Simulation summary

Bi2SeTe2 (R-3m)
functional: r2SCAN+D3(BJ)
remark: doubtful: it includes the strain energy of another functional's geometry
formation energy: -0.33 eV per atom
observed: formation enthalpy = -112 kJ/mol

tetragonal Cu5Co4Ni (P4/mmm)
functional: DFT-PBEsol
remark: doubtful
formation energy: 0.24 eV per atom

HfAu3 (R-3m)
functional: DFT-PBEsol
formation energy: -0.37 eV per atom

tetragonal Cs2ZrF4Br2 (P4/mmm)
functional: DFT-PBE
formation energy: -2.50 eV per atom

tetragonal Sr2PbHfO6 (P4/mmm)
functional: MACE-MPA-0 (machine-learned potential)
formation energy: -2.63 eV per atom

tetragonal ordered Ta0.5Nb0.5Pt3 (P4/mmm)
functional: DFT-PBE
formation energy: -0.53 eV per atom

hexagonal SbNbBi2I2 (P-6m2)
functional: DFT-PBE
remark: doubtful: it includes the strain energy of another functional's geometry
formation energy: 0.19 eV per atom

orthorhombic Cr3Fe3Ga2 (Amm2)
functional: SevenNet-l3i5 (machine-learned potential)
remark: doubtful: it relaxed to a cell whose proportions differ from the given one's by over 8%
formation energy: -0.05 eV per atom

Al5GaP6 (P31m)
functional: DFT-r2SCAN
remark: doubtful: it includes the strain energy of another functional's geometry
formation energy: -0.70 eV per atom

SnMoS4 (P2/m)
functional: PET-MAD-S 1.6 (machine-learned potential)
remark: doubtful: it includes the strain energy of another functional's geometry
formation energy: -0.55 eV per atom

trigonal NbReS2Se2 (P3m1)
functional: DFT (LDA)
formation energy: -0.71 eV per atom

TaNbSSe3 (P3m1)
functional: DFT (LDA)
remark: doubtful: it includes the strain energy of another functional's geometry
formation energy: -0.98 eV per atom

trigonal HgBeS2 (P3m1)
functional: DFT-PBEsol
formation energy: -0.49 eV per atom

orthorhombic TiRhCoAl (Pmmm)
functional: PET-OMat-S (machine-learned potential)
formation energy: -0.72 eV per atom

SnMgO2 (P21/m)
functional: DFT-r2SCAN
formation energy: -1.97 eV per atom

cubic IrMn3F12 (Im-3m)
functional: PBE+U
formation energy: -2.50 eV per atom